crystal  space group  system  theory  remark  result
Mg2ZrO4  C2/m  holes  r²SCAN + SOC  -  highest power factor over relaxation time (with a coefficient of at least 100 microvolt per K, 300 K) 10 ×10¹⁰ W/(m K² s)
Sr2MnS3  Pnma  absolute temperature 300 K  DFT (r2SCAN)  -  median free path (heat carriers) 21 nm; median speed (heat carriers) 2.5 km/s; median lifetime (heat carriers) 7.1 ps
AlC4N2H4Br3  C2/c  -  hybrid DFT (HSE06)  -  electronic permittivity 3.05; refractive index 1.75; birefringence 0.100; reflectance below the gap 0.074; electronic polarisability 20.4 Å³ per formula unit
β′-Mg9Si5  -  electrons in the conduction band  r²SCAN + SOC  The undoped crystal's own electrons and holes change the coefficient by 10 μV/K or more up to 10¹⁹ per cm³ at 300 K, up to 10²⁰ at 600 K and up to 10²⁰ at 900 K, and the second set's often at heavier doping and lower temperature too. Those values hang on the gap, and on giving electrons and holes the same relaxation time. r2SCAN usually makes a gap too narrow. HSE06 gives these bands a gap of 0.17 eV  highest power factor over relaxation time (300 K) 14 ×10¹⁰ W/(m K² s); highest power factor over relaxation time (600 K) 36 ×10¹⁰ W/(m K² s); highest power factor over relaxation time (900 K) 56 ×10¹⁰ W/(m K² s)
CaBi2O4  C2/m  at 300 K  r²SCAN+rVV10  -  lattice thermal conductivity within one 100 nm grain (a) 1.8 W/(m K); lattice thermal conductivity within one 100 nm grain (b) 5.3 W/(m K); lattice thermal conductivity within one 100 nm grain (c) 2.4 W/(m K)
Hg2CdSe2S  Cmc21  electrons  HSE06 + SOC  -  Seebeck coefficient at 900 K (doping 1e+18 per cm³) -264 μV/K; Seebeck coefficient at 900 K (doping 1e+19 per cm³) -135 μV/K
Nb4N5  I4/m  -  DFT (r2SCAN)  -  plasma energy 5.0 eV; root mean square Fermi speed 0.76 ×10⁶ m/s; states of both spins at Fermi level 0.19 per eV per atom; electron phonon coupling lambda 2.19; transport electron phonon coupling 3.47; phonon energy below which half of the transport coupling lies 7.0 meV
SrRuTeO6  P312  -  DFT (r2SCAN)  -  mean phonon frequency (Sr) 123 cm-1; mean phonon frequency (Ru) 251 cm-1; mean phonon frequency (Te) 235 cm-1; mean phonon frequency (O) 439 cm-1
sodium aluminum dioxide  P41212  -  DFT (r2SCAN)  signs depend on the cell's orientation  Pockels coefficient (r41) -0.14 pm/V
SrGa2B2O7  Cmcm  -  DFT (r2SCAN)  -  rms displacement at 298 K (B, a) 0.073 Å; rms displacement at 298 K (B, b) 0.074 Å; rms displacement at 298 K (B, c) 0.118 Å; rms displacement at 298 K (O, a) 0.077 Å; rms displacement at 298 K (O, b) 0.085 Å; rms displacement at 298 K (O, c) 0.130 Å
YAsO3  R3m  -  DFT (r2SCAN)  -  largest Pockels coefficient 3.68 pm/V; largest n3r 22.2 pm/V; largest n3r over the permittivity along the field 3.03 pm/V
NaEr(PO4)F  C2/m  -  DFT (r2SCAN)  -  isochoric specific heat at 298 K 0.476 J/(g K)
CaBi(BO3)2  R-3  at 300 K  DFT (r2SCAN)  -  median free path (heat carriers) 20 nm; median speed (heat carriers) 2.5 km/s; median lifetime (heat carriers) 6.8 ps
TbS2  P21/c  at 300 K  DFT (r2SCAN)  -  median free path (heat carriers) 20 nm; median speed (heat carriers) 2.4 km/s; median lifetime (heat carriers) 8.4 ps
CuTaO3  C2/m  electrons in the conduction band  r²SCAN + SOC  -  Seebeck coefficient at 900 K (doping 1e+18 per cm³) -780 μV/K; Seebeck coefficient at 900 K (doping 1e+19 per cm³) -583 μV/K; Seebeck coefficient at 900 K (doping 1e+20 per cm³) -384 μV/K; Seebeck coefficient at 900 K (doping 1e+21 per cm³) -179 μV/K
Co2FeSi  Fm-3m  -  DFT (PBEsol)  -  current weighted mean free path at 300 K 17 nm; currents spin polarisation towards the majority 95 %
gallium orthovanadate  C2/m  -  DFT (r2SCAN)  -  rms displacement along one axis at 298 K (Ga) 0.067 Å; rms displacement along one axis at 298 K (V) 0.064 Å; rms displacement along one axis at 298 K (O) 0.086 Å
Mg6CrN5  P63/mcm  -  r²SCAN and HSE06  has imaginary modes  electronic permittivity 5.30; refractive index 2.30; birefringence 0.000; reflectance below the gap 0.155; electronic polarisability 20.8 Å³ per formula unit; highest polar longitudinal frequency 885 cm-1
Ag3InGa2Se6  I-4  -  r²SCAN+rVV10  -  formation energy -0.51 eV per atom
AlSiP  R3m  holes  r²SCAN + SOC  -  highest power factor over relaxation time (300 K) 8.3 ×10¹⁰ W/(m K² s); highest power factor over relaxation time (600 K) 20 ×10¹⁰ W/(m K² s); highest power factor over relaxation time (900 K) 34 ×10¹⁰ W/(m K² s)
nickel monoxide  Fm-3m  -  r²SCAN+U  -  mean linear thermal expansion (1000 K) 11.9 ppm/K; mean linear thermal expansion (1300 K) 12.0 ppm/K
Mg2VO4  I41/amd  -  hybrid DFT (HSE06)  -  electronic permittivity 3.64; refractive index 1.91; birefringence 0.018; reflectance below the gap 0.097; electronic polarisability 8.06 Å³ per formula unit
HgZnTe2  P-4m2  electrons  HSE06 + SOC  -  Seebeck coefficient at 600 K (doping 1e+18 per cm³) -242 μV/K; Seebeck coefficient at 600 K (doping 1e+19 per cm³) -95 μV/K
orthorhombic lead dichloride  -  holes  HSE06 + SOC  -  Seebeck coefficient at 600 K (doping 1e+18 per cm³) 758 μV/K; Seebeck coefficient at 600 K (doping 1e+19 per cm³) 560 μV/K; Seebeck coefficient at 600 K (doping 1e+20 per cm³) 364 μV/K; Seebeck coefficient at 600 K (doping 1e+21 per cm³) 180 μV/K